Computed values

According to r²SCAN + transition-state theory, an O vacancy in amorphous InGaZnO4 (cooled at 270 K/ps) (168-atom sample no. 8) (remark: a learned potential made the glass; not checked against measurements; corrected for the glass's own relaxation) has an activation energy of diffusion for the defect in the +2 charge state, 100–400 °C of 1.10 eV and a log₁₀(D₀ / cm² s⁻¹) for charge state +2, 100–400 °C of -1.7. At the r²SCAN + transition-state theory level, H_i defect in amorphous In-Sn oxide, cation ratio In:Sn = 9:1 (independent structural model 6 with 153 atoms) (remark: a learned potential made the glass; the activation energy is too high, to judge by measurements on In-Ga-Zn oxides) shows an activation energy of diffusion for the defect in the +1 charge state, 100–400 °C of 1.32 eV and a log₁₀(D₀ / cm² s⁻¹) for charge state +1, 100–400 °C of -1.8.